Calculated properties

## Si(111) slab with every first-layer Si singly terminated by H, C atom (in C2H2F3O2; bonded to 3 F and C) of reacted CF3COOH (turned into C2H2F3O2 (with H from the slab, on Si)), adsorbate coverage of 0.87 per nm²
r2SCAN+rVV10 results
remark: other products may be lower
C–F bond length: 1.34 Å
C-C bond distance: 1.53 Å
height z (z = 0 at the top heavy atom of the adsorbate-free surface): 3.8 Å